Simulation summary

| compound | space group | case | functional | result |
|---|---|---|---|---|
| LiVO2F2 | P21 | - | r²SCAN+U | magnetic moment 0.00 Bohr magnetons per atom |
| YCo₉Si₄ | I4/mcm, #140 | - | DFT-r2SCAN | theoretical density 7.20 g/cm3; formation energy ΔEcp relative to the most competing phases 9 meV per atom; cohesion energy 5.07 eV/atom; N(EF) 0.33 per eV per atom |
| KAgPO4 | C2/c | - | DFT-r2SCAN | max. atomic moment 0.46 μB; spontaneous magnetization 0.00 T; min(E_non-FM) − EFM -10 meV per magnetic atom |
| Lu₃TeS₂Br₃ | P2₁/m, #11 | gap: HSE06, wavelength: 589, thickness: 500 | r²SCAN+D4 with independent particles and HSE06's gap | high-frequency dielectric constant ε∞ in the independent-particle approximation 4.95 |